DFT results

| compound | case | method | remark | Ru 3d5/2 core-level binding energy (CLBE, Fermi-level reference, aligned to one measured peak) [eV] | Ru 3d5/2 core-level shift with respect to the substrate line [eV] |
|---|---|---|---|---|---|
| Ru(0001) (clean surface) | surface Ru atom (bonded to 9 Ru, and to C and Ru of the adsorbate; level with the adsorbate-free surface's top heavy atom) beside reacted Ru(EtCp)2 (rearranged), surface coverage 0.99 nm⁻² | RPBE ΔSCF on r²SCAN+rVV10 geometries | its lab check passed, but had no case like this; other products may be lower | 279.79 | -0.21 |